Simulation summary

- cubic BaFeO3 (Pm-3m): r2SCAN (remark: doubtful) electron spin polarization in an energy window around EF 80.16 %
- cubic Mn₂CoSn (#216), +2% biaxial strain in (111), no Poisson relaxation: HSE06 (remark: doubtful: the run may have ended in a false, metastable or unconverged electronic or spin state) electron spin polarization in an energy window around EF -65.32 %, maximum local spin moment 4.104 μ_B
- rhombohedral CaCuF₆ (#148), (0001) plane strained biaxially by -1.6%: WC electron spin polarization in an energy window around EF 99.89 %, maximum local spin moment 0.470 μ_B
- rhombohedral EuAg₄Sb₂ (#166): PBEsol electron spin polarization in an energy window around EF 74.54 %, maximum local spin moment 6.785 μ_B
- CePdGa6 (P4/mmm): r2SCAN electron spin polarization in an energy window around EF 29.78 %, maximum local spin moment 1.004 μ_B
- tetragonal MnSb₂ (#140): SCAN (remark: doubtful) electron spin polarization in an energy window around EF -24.50 %
- Sc3Co2Ga (P4/mmm): HSE06 (remark: doubtful) electron spin polarization in an energy window around EF 30.26 %
- tetragonal InTiAl₂Sb₄ (#82): LDA electron spin polarization in an energy window around EF 92.40 %, maximum local spin moment 1.090 μ_B
- CeIrSi3 (I4mm): PBEsol electron spin polarization in an energy window around EF 33.47 %
- cubic FeIr₇ (#225), at a pressure of 10 GPa: r2SCAN (remark: not the ground state) electron spin polarization in an energy window around EF 0.23 %, maximum local spin moment 3.460 μ_B
- cubic Ni₇Ag (#225), in the Pd₇Ag lattice: rev-vdW-DF2 electron spin polarization in an energy window around EF -83.25 %, maximum local spin moment 0.736 μ_B
- cubic Ti₄N (#221), in the Zr₄N lattice: r2SCAN electron spin polarization in an energy window around EF -31.60 %, maximum local spin moment 1.234 μ_B
- trigonal CoBi₂O₆ (#162): PBEsol electron spin polarization in an energy window around EF -49.35 %
- orthorhombic CoGe₂ (#58), in the IrGe₂ lattice: HSE06 (remark: doubtful) electron spin polarization in an energy window around EF 99.74 %
- monoclinic ReWCr₁₀ (#12): r2SCAN (remark: doubtful) electron spin polarization in an energy window around EF 10.77 %, highest phonon frequency at q = 0 for the cell used in the calculation 309.9 cm-1, maximum local spin moment 2.468 μ_B, mixing energy relative to WCr₅ and ReCr₅ in the Cmmm structure -3.554 meV atom⁻¹
- tetragonal FeCo₂Ga₄ (#139): HSE06 electron spin polarization in an energy window around EF 14.83 %, maximum local spin moment 2.594 μ_B
- orthorhombic VRuIr₂O₈ (#71): MN15-L electron spin polarization in an energy window around EF 24.28 %, maximum local spin moment 1.229 μ_B
- tetragonal DyRuSi₃ (#107): LDA+U electron spin polarization in an energy window around EF -7.51 %, maximum local spin moment 4.942 μ_B
- tetragonal Ti₄WCo₅ (#123): HSE06 (remark: doubtful) electron spin polarization in an energy window around EF 31.23 %
- hexagonal VFeSb (#194): OFR2 (remark: doubtful) electron spin polarization in an energy window around EF 37.40 %, maximum local spin moment 1.060 μ_B
- V2Zn5Fe (C222): r2SCAN electron spin polarization in an energy window around EF 39.41 %
- trigonal Au₂CrO₂ (#164): PBEsol electron spin polarization in an energy window around EF 85.71 %, maximum local spin moment 2.277 μ_B
- trigonal TiV₂CN₂ (#156), in the TiW₂CN₂ lattice: BEEF-vdW electron spin polarization in an energy window around EF -18.27 %, maximum local spin moment 0.600 μ_B
- orthorhombic Eu₄AgAs (#65): HSE06+D3(BJ) electron spin polarization in an energy window around EF 21.58 %, shear modulus (VRH average) 19.39 GPa, Hill Young's modulus EH 47.11 GPa, maximum local spin moment 7.108 μ_B, polycrystalline Poisson's ratio ν (Hill average) 0.215, longitudinal sound velocity vl (polycrystalline) 2.763 km s⁻¹
- tetragonal InMnSn (#129): HSE06 (remark: doubtful) electron spin polarization in an energy window around EF 5.15 %
- cubic MnPdNi₄ (#216): WC (remark: doubtful) electron spin polarization in an energy window around EF -25.48 %
- rhombohedral V₂O₃, uniaxial strain ∥ [0001]: +2.4%, transverse dimensions constant: PBEsol (remark: doubtful: two programs disagree under PBEsol) electron spin polarization in an energy window around EF 3.71 %
- tetragonal FePdPt₂ (#123), uniaxial strain ∥ [110]: +1.5%, transverse dimensions constant: LDA (remark: doubtful) electron spin polarization in an energy window around EF -47.03 %
- rhombohedral V₃Fe₅ (#155), in the Mn₃Fe₅ lattice: PBEsol (remark: doubtful: two programs disagree under PBEsol) electron spin polarization in an energy window around EF -15.82 %, maximum local spin moment 0.510 μ_B
- Ta2Ti3N5 (P-6m2), on the lattice of Ta2W3N5: r2SCAN electron spin polarization in an energy window around EF -72.22 %, maximum local spin moment 0.602 μ_B
- cubic HfNi₅ (#216): r2SCAN electron spin polarization in an energy window around EF -52.34 %, maximum local spin moment 0.614 μ_B
- Co2PtNiAl2 (P-4m2): HSE06 (remark: doubtful) electron spin polarization in an energy window around EF -17.90 %, maximum local spin moment 1.832 μ_B